As measured, In2O3 (bixbyite, Ia-3) has a band gap of 2.75 eV (indirect). According to GW (G₀W₀@PBEsol), monoclinic In<sub>2</sub>O<sub>3</sub> (space group C2/m) has a calculated band gap of 1.53 eV.

At the DFT-LDA level, trigonal MgCdHg<sub>4</sub>Te<sub>6</sub> (space group P3m1) shows a calculated band gap of 0.00 eV.